compound  space group  functional  result
Sc2Ag3Ga2  Cmmm  r²SCAN  avg. Bader charge (Sc) 1.46 e; avg. Bader charge (Ag) -0.39 e; avg. Bader charge (Ga) -0.87 e
KH2F4  P-1  r2SCAN+rVV10  avg. Bader charge (K) 0.92 e; avg. Bader charge (H) 0.75 e; avg. Bader charge (F) -0.60 e
Tl(NH₃)₂Br  C2/c  r2SCAN+rVV10  avg. Bader charge (Tl) 0.64 e; avg. Bader charge (N) -1.16 e; avg. Bader charge (H) 0.40 e; avg. Bader charge (Br) -0.72 e
LiCe₂Ir₄Si₃  P4̄m2  r²SCAN  avg. Bader charge (Li) 0.84 e; avg. Bader charge (Ce) 1.62 e; avg. Bader charge (Ir) -1.68 e; avg. Bader charge (Si) 0.89 e
CuIn₅S₈  C2  r²SCAN  avg. Bader charge (Cu) 0.54 e; avg. Bader charge (In) 1.31 e; avg. Bader charge (S) -0.89 e
Y₃PtIn₃Sn₂  P6̄2m  r²SCAN  avg. Bader charge (Y) 1.60 e; avg. Bader charge (Pt) -1.71 e; avg. Bader charge (In) -0.04 e; avg. Bader charge (Sn) -1.47 e
TiV₂Al₃  Cmmm  r²SCAN  avg. Bader charge (Ti) 0.88 e; avg. Bader charge (V) 0.17 e; avg. Bader charge (Al) -0.41 e
C₁₈H₃₀CdN₄O₆S₂  P1̄  r2SCAN+rVV10  avg. Bader charge (N) -1.11 e; avg. Bader charge (H) 0.10 e; avg. Bader charge (Cd) 1.29 e; avg. Bader charge (C) 0.11 e; avg. Bader charge (O) -1.41 e; avg. Bader charge (S) 3.41 e
Cs₂NpI₄Cl₂  C2/m  r2SCAN+U  avg. Bader charge (Cs) 0.86 e; avg. Bader charge (Np) 2.10 e; avg. Bader charge (I) -0.62 e; avg. Bader charge (Cl) -0.68 e
C11H8N2OPbS  P-1  r2SCAN+rVV10  avg. Bader charge (N) -1.39 e; avg. Bader charge (H) 0.05 e; avg. Bader charge (Pb) 1.38 e; avg. Bader charge (C) 0.18 e; avg. Bader charge (O) -1.24 e; avg. Bader charge (S) 0.16 e
ScCo₄In  P6₃mc  r²SCAN  avg. Bader charge (Sc) 1.52 e; avg. Bader charge (Co) -0.40 e; avg. Bader charge (In) 0.10 e
MgSiS3  P21/m  r2SCAN+rVV10  avg. Bader charge (Mg) 1.70 e; avg. Bader charge (Si) 2.66 e; avg. Bader charge (S) -1.45 e
BaCa₅Zn₄  P4/mmm  r²SCAN  avg. Bader charge (Ca) 1.18 e; avg. Bader charge (Zn) -1.45 e
MgAgInGa  R3m  r²SCAN  avg. Bader charge (Mg) 1.55 e; avg. Bader charge (Ag) -0.86 e; avg. Bader charge (In) -0.16 e; avg. Bader charge (Ga) -0.52 e
rhombohedral sodium azide  -  r²SCAN  avg. Bader charge (Na) 0.89 e; avg. Bader charge (N) -0.30 e
Ti₃PdZn₂  Pmmm  r²SCAN  avg. Bader charge (Ti) 1.09 e; avg. Bader charge (Pd) -1.42 e; avg. Bader charge (Zn) -0.92 e